Simulation summary

DLPNO-CCSD(T)/CBS//B3LYP-D4 plus ωB97M-V/SMD solvation gives the aqueous cleavage of the Si-O bond of Si(CH2Cl)(OH)2-OSiH3 (a cluster model of a low-k film or a silane's monolayer) by HF (3 further explicit waters, etchant at 1 mol/L, associative path) (remark: this method missed its lab check) a Gibbs energy barrier at 25 °C (largest rise from the reactants or any minimum reached first) of 65.7 kJ/mol and a log10 of the Eyring rate per bond in s⁻¹ (25 °C, 1 mol/L of etchant) of 1.3.
PBE0-D3(BJ)/SMD//B3LYP-D4 gives the aqueous cleavage of the Ge-O bond of Ge(OH)3-OSiH3 (a cluster model of SiGe's oxide) by H2PO4⁻ (3 further explicit waters, etchant at 1 mol/L, associative path) (remark: this method missed its lab check) a Gibbs energy barrier at 25 °C (largest rise from the reactants or any minimum reached first) of 30.1 kJ/mol and a log10 of the Eyring rate per bond in s⁻¹ (25 °C, 1 mol/L of etchant) of 7.5.
LC-ωPBE-D3(BJ)/SMD//B3LYP-D4 gives the aqueous-phase reaction SiH2(OH)-Si(SiH3)(GeH3)2 + H2O (Si–Si cleavage, SiGe cluster model) (extra explicit H2O: 3, medium: pure water, mechanism: direct with no adduct) (remark: this method missed its lab check) a Gibbs energy barrier at 25 °C (largest rise from the reactants or any minimum reached first) of 94.4 kJ/mol and a log10 of the Eyring rate per bond in s⁻¹ (25 °C, in pure water) of -3.7.
ωB97M-V/C-PCM//B3LYP-D4 gives Si–N bond cleavage by aqueous NH2O⁻ in the silicon nitride cluster model Si(NH2)3-NH2 (explicit solvation by 3 further H2O, 1 mol dm⁻³ etchant, by an associative mechanism) (remark: this method missed its lab check; ωB97M-V's Si-N barriers are far below those from measured etch rates) a Gibbs energy barrier at 25 °C (largest rise from the reactants or any minimum reached first) of 54.2 kJ/mol and a log10 of the Eyring rate per bond in s⁻¹ (25 °C, 1 mol/L of etchant) of 3.3.
r²SCAN-D4/SMD//B3LYP-D4 gives the aqueous cleavage of the Si-F bond of Si(SiH3)3-F (a cluster model of silicon after a halogen's etch) by water (helped by NH4⁺) (3 extra explicit H2O, [etchant] = 1 M, associative alternative to the lowest pathway found) (remark: this method missed its lab check) a Gibbs energy barrier at 25 °C (largest rise from the reactants or any minimum reached first) of 73.0 kJ/mol.
ωB97M-V/SMD//B3LYP-D4 predicts that Si–O bond cleavage in Si(OH)2F-OSi(OH)3 (a cluster model of SiO2) by HF2⁻ in aqueous solution (explicit solvation by 3 further H2O, 1 mol dm⁻³ etchant, by an associative mechanism) (remark: this method missed its lab check) has a Gibbs energy barrier at 25 °C (largest rise from the reactants or any minimum reached first) of 35.8 kJ/mol, a log10 of the Eyring rate per bond in s⁻¹ (25 °C, 1 mol/L of etchant) of 6.5 and a log10 of the second-order Eyring rate constant per bond in L mol⁻¹ s⁻¹ (25 °C, dilute limit) of 7.2.
ωB97M-V/SMD//B3LYP-D4 gives the aqueous oxidation of the Si-As bond of Si(OH)3-AsH2 (a cluster model of arsenic-doped silicon) by H2O2 (3 addl. explicit H2O, 1 M etchant, alt. path (not lowest found), stepwise oxidation) (remark: this method missed its lab check; probably too high, as this functional overestimates saddles with a long O-O bond) a Gibbs energy barrier at 25 °C (largest rise from the reactants or any minimum reached first) of 125.3 kJ/mol.
PBE0-D3(BJ)/SMD//B3LYP-D4 gives the GeF3-SiH3 + H2O2 reaction in water (Ge–Si bond oxidation, cluster model of SiGe) (3 addl. explicit H2O, 1 M etchant, alt. path (not lowest found), stepwise oxidation) (remark: this method missed its lab check; rough, as a constrained structure stands in for a saddle; ωB97M-V's barriers for Ge and SiGe are far above those from measured etch rates) a Gibbs energy barrier at 25 °C (largest rise from the reactants or any minimum reached first) of 62.7 kJ/mol.